Calculated properties

H at an interstitial site in amorphous In-Ga-Zn oxide (In:Ga:Zn = 1:1:4 at. ratio), E_F = E_CBM, μ = ½E(H2) / DFT (r2SCAN) (remark: a learned potential made the glass; not checked against measurements; some of its traps are shallow in r2SCAN, and may ionise in a larger cell) / site-to-site variation (standard deviation) of ΔH_f for the defect with charge -1: 0.39 eV
the gas-phase dissociative ionization e⁻ + TeHI → TeH + I⁺ + 2 e⁻ / CCSD(T)//ωB97X-D3(BJ) (remark: not checked against measurements) / 0 K thermochemical limit for the reaction: 11.77 eV
gas-phase elimination of atomic chlorine from POCl2⁺ yielding POCl⁺ / ωB97M-V//ωB97X-D3(BJ) (remark: not checked against measurements) / dissociation energy D_0: 3.77 eV
WF6 adsorbed on α-cristobalite SiO2(101) with 4.9 single silanols per nm², coverage 0.61 per nm², intact / r2SCAN+rVV10 / surface distortion energy: 0.01 eV / adsorbate deformation energy: 0.00 eV / interaction energy (E_int) of the distorted fragments, adsorbate and surface: -0.39 eV / nonlocal correlation contribution to the adsorption energy (dispersion): -0.24 eV
interstitial H in amorphous Ga-Zn oxide (Ga:Zn = 2:1), mean over sites / r2SCAN + transition-state theory (remark: a learned potential made the glass; not checked against measurements) / base-10 logarithm of the transition-state-theory rate (per second) of the lowest-barrier proton migration step to another O, q = +1, 100 °C: 5.2 / base-10 logarithm of the transition-state-theory rate (per second) of the lowest-barrier proton migration step to another O, q = +1, 250 °C: 7.4 / base-10 logarithm of the transition-state-theory rate (per second) of the lowest-barrier proton migration step to another O, q = +1, 400 °C: 8.6
clean MgO(100) slab, Al atom (bonded to 2 C and Cl, and to O of the surface) of intact adsorbed AlMe2Cl, coverage 0.71 × 10¹⁴ cm⁻² / PBEsol ΔSCF on r2SCAN+rVV10 geometries (remark: not checked against measurements) / Al 2p3/2 core-electron binding energy shift (ΔCEBE) relative to Al attached to 2 C and Cl in an isolated (CH3)2AlCl molecule: -2.86 eV
reaction Ir(CH3C(O)CHC(CH2)O)(acac)* → Ir(acac)* + CH3C(O)CHC(CH2)O* on Al/Ir-terminated IrAl(110), acac: acetylacetonate / r2SCAN+rVV10//rev-vdW-DF2 (remark: this method puts whole depositions too far uphill) / energy change of the surface reaction, each species adsorbed on its own: -0.17 eV
gaseous SiCl3(SH), name: trichloro(sulfanyl)silane / ωB97X-D3(BJ) / zero-point vibrational energy: 0.429 eV / minimum harmonic frequency ω_min: 118 cm^-1 / largest harmonic wavenumber: 2743 cm^-1